Calculated properties

## Rh(C2H4)F5 adsorbed on Rh(111)
r2SCAN+rVV10//rev-vdW-DF2 results
remark: the same calculation in rev-vdW-DF2 missed its lab check; some starts fell apart, so it may be short-lived; the slab's lower magnetic state isn't used
ΔEf [Rh(s), CH₄(g), HF(g), H₂(g) reference]: 2.84 eV

## dissociation of protonated C₃H₇NO₂ in water (C₃H₈NO₂⁺ ⇌ C₃H₇NO₂ + H⁺), ligand, in any protonation state: β-alaninate
ωB97M-V/SMD//B3LYP-D4 with 12 explicit outer waters plus a DLPNO-CCSD(T) correction found without them results
remark: the method's mean absolute error on like measurements is 1.0 log units
pKa value at 25 °C: 2.4

## O vacancy occupied by two H in amorphous Ga-Zn oxide with Ga:Zn = 5:1, mean across sites
HSE06 + transition-state theory with r2SCAN prefactors results
remark: a learned potential made the glass; not checked against measurements
log10 of the lowest-barrier hop rate per second, two H on metals → H₂, charge 0, 100 °C: -6.0
log10 of the lowest-barrier hop rate per second, two H on metals → H₂, charge 0, 250 °C: -0.5
log10 of the lowest-barrier hop rate per second, two H on metals → H₂, charge 0, 400 °C: 2.5

## amorphous Ta2O5 with 4.7 OH per nm², reaction [C5H7O2]* + Ru(tmm)(CO)3 → [C5H7O2]Ru(tmm)(CO)2* + CO (Ru(tmm)(CO)3 = tricarbonyl(trimethylenemethane)ruthenium) at a full inhibitor layer of acetylacetone (enol) (bound by Hacac + OH* → C5H7O2* + H2O; 3.1 per nm²), 1.27 nm² cell, gas at 10 Pa
transition-state theory on optB88-vdW//r2SCAN+rVV10 results
remark: not checked against measurements; an unconfirmed saddle; one patch of a glass that a learned potential made; the slab has a lower form; with estimated vibrations
log10[k(250 °C)/s⁻¹] for the adsorbed precursor state reacting: -7.7

## β-silicon nitride, interstitial Ta, charge +2, spin 3/2, about S6 symmetry, nucleus: Si with 4 N at 1.72 to 1.74 Å, 4.55 Å from the atom with the most spin, mean of 6 alike
HSE results
remark: the isotropic part lacks core polarization
isotropic HFCC of ²⁹Si: -0.40 MHz
b(²⁹Si) (A∥ = a + 2b): 0.12 MHz

## a-InGaZnO (In:Ga:Zn = 2:1:2), O atom (bonded to 2 In and 2 Zn; 3.03 Å from the defect) at an O vacancy holding one H (charge -1; as H on metal; the missing O was bonded to 1 In, 1 Ga and 2 Zn; nearest metals Ga at 1.5 Å, In at 1.9 Å, Zn at 2.2 Å, In at 3.0 Å and In at 3.6 Å)
LAK on r2SCAN geometries results
remark: such values missed their lab check; a learned potential made the glass; metals trap two of the electrons, and in HSE06 such forms are almost never as stable as charge +1
NQCC C_Q for ¹⁷O: -2.23 MHz

## gaseous NbO2Br, name: bromodioxoniobium
ωB97M-V//ωB97X-D3(BJ) results
energy change on structural relaxation of the cation after vertical ionization: -0.41 eV
anion energy change on optimisation from the neutral molecule's geometry: -0.18 eV

## +2 charged peroxide defect (self-trapped holes) in melt-quenched amorphous InGaZnO₄ (3 K/ps), on atoms within a few Å of an O site at the top of the valence band, originally bonded to Ga at 1.84 Å, Ga at 1.90 Å, Zn at 1.97 Å, In at 2.22 Å, Fermi level at the conduction band minimum, against the perfect film
DD-PBE0 results
remark: a learned potential made the glass; not checked against measurements, and a related check on crystals missed; one site in one model
charged-state formation energy (q = +2): 4.30 eV

## amorphous indium-gallium oxide (1:2 In:Ga), O atom (neighbours Ga at 1.98 Å (which has 5 O), In at 2.19 Å (5 O), Ga at 2.20 Å (6 O), In at 2.32 Å (4 O); 2.22 Å from the defect) at an O vacancy (charge +1; the missing O was bonded to 2 In and 1 Ga; nearest metals Ga at 1.9 Å, In at 2.1 Å, In at 2.4 Å, Ga at 3.0 Å and Ga at 3.4 Å)
LAK on r2SCAN geometries results
remark: a learned potential made the glass; this form is never the stable one in HSE06
spin-up minus spin-down s-electron count in the atomic PAW sphere: 0.006 electrons
spin-up minus spin-down p occupancy of the atom's PAW sphere: 0.061 electrons

## SiCl₃CH₃* dissociation to SiCl₂CH₃* + Cl* on Si-terminated IrSi(011) (cell axes ordered b < a < c)
optB88-vdW//rev-vdW-DF2 results
remark: not checked against measurements
ΔE of reaction with adsorbates at infinite separation: -1.42 eV

## CdZrO₃ in its perovskite form, SG R3c, σij = 0, pseudocubic a ≤ b ≤ c
GGA-PBEsol results
remark: the same calculation in r2SCAN+rVV10 missed its lab check
soft-mode frequency along the a axis: 185 1/cm
soft-mode frequency (E ∥ b): 185 1/cm
soft-mode wavenumber along c: 184 1/cm
relative weight of the soft mode in the phonon part of the permittivity (E ∥ a): 0.12
proportion of the ionic dielectric response along b arising from the soft phonon: 0.12
proportion of the ionic dielectric response along c arising from the soft phonon: 0.15

## gas-phase reaction GeMe3(OSiMe3) → GeMe3 + OSiMe3
r2SCAN-D4//PBE0-D3(BJ) results
remark: not checked against measurements
bond dissociation enthalpy at 298 K: 439.6 kJ/mol

## SiI₃CH₂CHCH₂* → CH₂CHCH₂* + SiI₃* on Ni-terminated δ-Ni₂Si(100) (b < a < c)
harmonic transition-state theory on RPBE//rev-vdW-DF2 results
remark: only an estimate, as no saddle converged
log10(kf/s⁻¹) at 200 °C: 7.5
log10(kf/s⁻¹) at 300 °C: 8.5
log10(kf/s⁻¹) at 400 °C: 9.3
log10 of the backward rate constant in site⁻¹ s⁻¹ at 300 °C and unit coverages: -2.5
log10 of the reactive sticking coefficient at 300 °C: -5.1

## the reaction N2H4* → NH2NH* + H* on Mo(111)
RPBE//rev-vdW-DF2 results
ETS − EIS, with the adsorbed reactant as initial state: 0.57 eV
transition-state energy relative to the gas-phase reactant: -0.12 eV

## Pca2_1 HfO₂ (110) slab in vacuum (8 cation layers), polar axis along c, 1 O replaced by NH on each surface per 36 Å² cell
r2SCAN+rVV10 results
remark: not checked against measurements
interlayer relaxation between cation layers 1 and 2 relative to the bulk (numbered from the surface, averaged over both faces): -15.4 %
interlayer relaxation between cation layers 2 and 3 relative to the bulk (numbered from the surface, averaged over both faces): 6.7 %
interlayer relaxation between cation layers 3 and 4 relative to the bulk (numbered from the surface, averaged over both faces): -4.7 %
interlayer relaxation between cation layers 4 and 5 relative to the bulk (numbered from the surface, averaged over both faces): 2.8 %

## wurtzite gallium nitride in P6₃mc, P-on-N substitution neighboring interstitial H, charge +1, Cs symmetry, local vibrational mode: the highest of 6 found about its light atoms, mainly a stretch of N-H
PBEsol at r2SCAN's lattice results
remark: the structure may be metastable in r2SCAN
harmonic vibrational frequency: 3156 1/cm

## epitaxial In₀.₅Al₀.₅As/In₀.₅Ga₀.₅As(001) stack with In₀.₅Al₀.₅As strained to the in-plane lattice constant of In₀.₅Ga₀.₅As, interface index 2
r²SCAN results
remark: the alloy is an ordered stand-in; the same calculation in HSE06 missed its lab check
valence band offset (VBM of In0.5Ga0.5As less that of In0.5Al0.5As): 0.22 eV

## ZrO₂ in the monoclinic P21/c phase, V substituting on 12.5% of cation sites and N on 6.25% of anion sites, σ = 0, single SQS configuration, Zr₂₈V₄O₆₀N₄
HSE results
tr(ε^S)/3 (static, relative): 20.8
lowest principal static κ at fixed strain: 17.4
intermediate principal clamped static permittivity ε^S: 21.8
largest principal static dielectric constant at fixed strain: 23.2

## cleavage of the Si–Si bond in the Si cluster model SiH(SiH₃)F-SiH₃ by aqueous OH⁻, microsolvated by 3 extra waters, 1 mol/L etchant, associative route
LC-ωPBE-D3(BJ)/SMD//B3LYP-D4 results
remark: this method missed its lab check; the change with temperature is unreliable; rough, as its top isn't a saddle
log10 of the pseudo-first-order Eyring rate constant per bond in s⁻¹ at 80 °C and 1 mol/L etchant: 5.7

## the gas-phase reaction Ni(EtCp)2 → Ni(EtCp)(CH3) + cyclo[C(CH2)CHCHCHCH]
ωB97M(2)//PBE0-D3(BJ) results
remark: not checked against measurements
enthalpy change for the reaction at 298 K: 287.9 kJ/mol

## MeNH2 adsorbed on Ru(0001), with a quarter layer of O in hcp hollows (2×2), non-dissociative adsorption, θ = 0.99 nm⁻²
rev-vdW-DF2 results
min. d(N–Ru), adsorbate N to surface Ru: 2.21 angstrom

## bare Si-Co-Si-terminated CoSi₂(111) surface, reaction BuSH → C4H8* + HS* + H* (in which further bonds part too; BuSH = butanethiol), 1.10 nm² surface unit cell, gas-phase pressure of 10 Pa
transition-state theory on r2SCAN+rVV10 results
remark: this method missed its lab check on sticking probabilities; a structure isn't fully relaxed; with estimated vibrations
log10 of the frequency factor for reaction of the adsorbed molecule in s⁻¹ at 250 °C: 13.3
log10[k(250 °C)/s⁻¹] for the adsorbed precursor state reacting: 3.8

## gaseous PhNO2, name: nitrobenzene
r2SCAN-D4//ωB97X-D3(BJ) results
adiabatic IE: 9.67 eV

## rutile (titanium dioxide), interstitial H neighboring interstitial H, charge +1, spin 1/2, about C1 symmetry, nucleus: O with 3 Ti at 1.89 to 2.04 Å and 1 H at 2.01 Å, 2.04 Å from the atom with the most spin
PBEsol on HSE06 geometries results
remark: this charge is never the stable one
isotropic ¹⁷O hyperfine constant A_iso: 3.75 MHz
axial component of the ¹⁷O hyperfine tensor, (A∥ − A_iso)/2: -1.78 MHz
CQ(¹⁷O): -1.10 MHz
spin density integrated over the atom's Voronoi cell: 0.010 electrons